Task: estimate the rev-vdW-DF2 result for an ordered monolayer of the carboxylic acid C7H6O2 (R-COOH → RCOO* + ½ H2, R = phenyl) on bare Ta(110) (3.72 molecules per nm², 2 per cell) (remark: not checked against measurements).
Answer: work function of the uncoated surface 5.00 eV

Task: estimate the BEEF-vdW on rev-vdW-DF2 geometries result for an ordered monolayer of the phosphonic acid C12H24F3O3P (R-PO(OH)2 → RPO3H* + ½ H2, R = 12,12,12-trifluorododecyl) on pristine (111) facet of Al (Γ = 4.84 molecules nm⁻², 1/cell) (remark: not checked against measurements).
Answer: work function of the uncoated surface 4.32 eV

Task: estimate the optB88-vdW on rev-vdW-DF2 geometries result for an ordered monolayer of the phosphonic acid C10H6F17O3P (R-PO(OH)2 → RPO3H* + ½ H2, R = 1H,1H,2H,2H-perfluorodecyl) on pristine (111) facet of Pd (Γ = 3.05 molecules nm⁻², 1/cell) (remark: not checked against measurements; r2SCAN+rVV10's magnetism here may be an artefact; noisy by about 0.05 eV).
Answer: work function of the uncoated surface 5.59 eV

Task: estimate the optB88-vdW on rev-vdW-DF2 geometries result for an ordered monolayer of the thiol C12H26S (R-SH → RS* + ½ H2, R = dodecyl) on bare WC(0001), ending in W (Γ = 4.55 molecules nm⁻², 1/cell) (remark: not checked against measurements; noisy by about 0.05 eV).
Answer: work function of the uncoated surface 5.07 eV

Q: What does r2SCAN+rVV10 on rev-vdW-DF2 geometries give for an ordered monolayer of the amine C18H39N (R-NH2 → RNH2*, R = octadecyl) on pristine (0001) facet of Ti (Γ = 5.39 molecules nm⁻², 2/cell) (remark: not checked against measurements; r2SCAN+rVV10's magnetism here may be an artefact)?
A: The work function of the uncoated surface is 4.62 eV.

Q: What does optB88-vdW on rev-vdW-DF2 geometries give for an ordered monolayer of the amine C18H39N (R-NH2 → RNH2*, R = octadecyl) on bare RuAl(110) (3.19 molecules per nm², 2 per cell) (remark: not checked against measurements; r2SCAN+rVV10's magnetism here may be an artefact; noisy by about 0.05 eV)?
A: The work function of the uncoated surface is 4.92 eV.

Task: estimate the rev-vdW-DF2 result for an ordered monolayer of the phosphonic acid C8H19O3P (R-PO(OH)2 → RPO3H* + ½ H2, R = octyl) on adsorbate-free β-phase Mo2N(001) (Γ = 3.69 molecules nm⁻², 2/cell) (remark: not checked against measurements; r2SCAN+rVV10's magnetism here may be an artefact).
Answer: work function of the uncoated surface 4.14 eV

Q: What does BEEF-vdW on rev-vdW-DF2 geometries give for an ordered monolayer of the amine C4H11N (R-NH2 → RNH2*, R = butyl) on pristine (111) facet of Ag (Γ = 3.97 molecules nm⁻², 2/cell) (remark: not checked against measurements)?
A: The work function of the uncoated surface is 4.67 eV.

Q: What does r2SCAN+rVV10 on rev-vdW-DF2 geometries give for an ordered monolayer of the phosphonic acid C6H7O3P (R-PO(OH)2 → RPO3H* + ½ H2, R = phenyl) on pristine (110) facet of Cu (Γ = 3.19 molecules nm⁻², 2/cell) (remark: not checked against measurements)?
A: The work function of the uncoated surface is 4.55 eV.

Q: What does optB88-vdW on rev-vdW-DF2 geometries give for an ordered monolayer of the amine C4H11N (R-NH2 → RNH2*, R = butyl) on pristine (111) facet of Ir (Γ = 3.93 molecules nm⁻², 1/cell) (remark: not checked against measurements; noisy by about 0.05 eV)?
A: The work function of the uncoated surface is 5.77 eV.

Q: What does optB88-vdW on rev-vdW-DF2 geometries give for an ordered monolayer of the phosphonic acid C6H2F5O3P (R-PO(OH)2 → RPO3H* + ½ H2, R = pentafluorophenyl) on pristine (110) facet of W (Γ = 2.83 molecules nm⁻², 1/cell) (remark: not checked against measurements; noisy by about 0.05 eV)?
A: The work function of the uncoated surface is 5.06 eV.

Task: estimate the optB88-vdW on rev-vdW-DF2 geometries result for an ordered monolayer of the thiol C10H5F17S (R-SH → RS* + ½ H2, R = 1H,1H,2H,2H-perfluorodecyl) on pristine (111) facet of Pt (Γ = 2.5 molecules nm⁻², 1/cell) (remark: not checked against measurements; noisy by about 0.05 eV).
Answer: work function of the uncoated surface 6.00 eV

Q: What does BEEF-vdW on rev-vdW-DF2 geometries give for an ordered monolayer of the thiol C11H24OS (R-SH → RS* + ½ H2, R = 11-hydroxyundecyl) on pristine (111) facet of Au (Γ = 3.92 molecules nm⁻², 2/cell) (remark: not checked against measurements; without the herringbone reconstruction)?
A: The work function of the uncoated surface is 5.39 eV.

Q: What does optB88-vdW on rev-vdW-DF2 geometries give for an ordered monolayer of the amine C4H11N (R-NH2 → RNH2*, R = butyl) on pristine (0001) facet of Re (Γ = 5.08 molecules nm⁻², 1/cell) (remark: not checked against measurements; noisy by about 0.05 eV)?
A: The work function of the uncoated surface is 5.25 eV.

Q: What does optB88-vdW on rev-vdW-DF2 geometries give for an ordered monolayer of the carboxylic acid C11H5F17O2 (R-COOH → RCOO* + ½ H2, R = 1H,1H,2H,2H-perfluorodecyl) on bare Nb(110) (3.26 molecules per nm², 1 per cell) (remark: not checked against measurements; noisy by about 0.05 eV)?
A: The work function of the uncoated surface is 4.70 eV.

Q: What does optB88-vdW on rev-vdW-DF2 geometries give for an ordered monolayer of the thiol C7H8S (R-SH → RS* + ½ H2, R = benzyl) on uncoated NiAl(110) substrate (Γ = 4.33 molecules nm⁻², 2/cell) (remark: not checked against measurements; noisy by about 0.05 eV)?
A: The work function of the uncoated surface is 4.88 eV.